DFT results

Task: estimate the GGA-PBEsol result for Cl at the Σ3(111)[1-10] coherent twin boundary in fcc Ir (areal solute density 1.3 atoms/nm²) (remark: the same calculation in r2SCAN missed its lab check).
Answer: min. E_seg, E(most stable segregation site) − E(most stable site in bulk Ir) -0.17 eV